GdLaO2 (#166), (10-14) face by DFT-r2SCAN => work function Φ 2.65 eV
LaNRu2Si2 (#139), (105) face by DFT-r2SCAN => work function Φ 3.64 eV
Na3Pd20P6 (Fm-3m), (331) surface by DFT-r2SCAN => work function Φ 4.33 eV
Bi3Pd12Zn (#123), (112) face by DFT-r2SCAN => work function Φ 4.43 eV
KWN2 (I-42d), (101) surface by r2SCAN+rVV10 => work function Φ 2.11 eV
C2Ta2Zr (#71), (010) face by DFT-r2SCAN => work function Φ 3.81 eV
AgHf2N (#194), (10-12) face by DFT-r2SCAN => work function Φ 3.62 eV
Ca3Ni3Zn (#63), (021) face, without spin polarization by r2SCAN+rVV10 => work function Φ 2.89 eV
Cu2Hf (#191), (10-11) face by DFT-r2SCAN => work function Φ 4.22 eV
AuInNi (#74), (011) face, without spin polarization by DFT-r2SCAN => work function Φ 4.33 eV
ω-zirconium, (11-21) face by DFT-r2SCAN => work function Φ 3.39 eV [measured: Zr (α, P63/mmc): work function = 4.05 eV]
AgBaBi (#194), (10-12) face by DFT-r2SCAN => work function Φ 3.37 eV